BaSn3 [P63/mmc] was studied in r²SCAN+rVV10 (remark: metallic, and in good metals electrons carry most of the heat), where its κe at 300 K (Wiedemann–Franz, r2SCAN) equals 17.00 W/mK, its Debye velocity vD equals 1.79 km s⁻¹, its maximum speed of sound in any direction equals 3.05 km s⁻¹, its minimum acoustic velocity v_min over all propagation directions equals 1.47 km s⁻¹, its characteristic acoustic impedance of the polycrystalline material equals 19.4 MRayl and its κ_min (Cahill, 300 K) equals 0.34 W/mK.
Within r2SCAN meta-GGA, ordered ScSe0.75S0.25 [Cmmm, no. 65] (remark: metallic, and in good metals electrons carry most of the heat) is found to have a κe (Wiedemann–Franz, 300 K) of 12.00 W/mK, a Debye velocity vD of 3.42 km s⁻¹, a maximum speed of sound in any direction of 6.61 km s⁻¹, a minimum acoustic velocity v_min over all propagation directions of 2.42 km s⁻¹, a characteristic acoustic impedance of the polycrystalline material of 26.9 MRayl and a κ_min (Cahill, 300 K) of 0.82 W/mK.